First-principles data

With DFT (PBEsol), we obtain for BN (space group Fm-3m) (remark: doubtful: it includes the strain energy of another functional's geometry) a relative energy vs. the P63/mmc polymorph of 1649 meV atom⁻¹.

With MACE-MPA-0 (machine-learned potential), we obtain for Sn$_{2}$C (space group P3m1) an enthalpy of formation of 0.59 eV atom⁻¹.

Calculations on macedonite (lead(II) titanate) with GW (G0W0@PBE) yield a computed direct band gap of 3.816 eV.

Calculations on ZrSiGe$_{2}$ (space group P3m1) with DFT (PBE) yield an enthalpy of formation of 0.19 eV atom⁻¹.

With DFT (PBE), we obtain for IrCoAl2 (space group P4/mmm) a net spin moment of 0.07 μB/atom.

As measured, unstrained Sr2NiTeO6 (monoclinic distorted perovskite, C2/m) has a density of 6.15 g/cm³ (X-ray density, X-ray diffraction). Calculations on Sr$_{2}$NiTeO$_{6}$ (space group I4/m) (-0.5% uniaxial strain along [001]) with r2SCAN meta-GGA (remark: not the ground state) yield a lattice constant a of 5.558 Å, a unit cell dimension c of 7.993 Å, a density of 6.154 g/cm3, an average nearest-neighbour interatomic distance of 2.070 Å, a smallest first-neighbour distance of strontium of 2.590 Å and a longest Sr–neighbour distance in the first coordination sphere of 2.780 Å.

With DFT-LDA, we obtain for Pb$_{2}$FeI$_{6}$ (space group Fm$\bar{3}$m) (remark: doubtful) an average DOS within approximately ±0.2 eV of the Fermi level of 0.347 states/eV per atom.

With GLLB-SC, we obtain for KSn2I5 (space group I4/mcm) a computed direct band gap of 2.784 eV.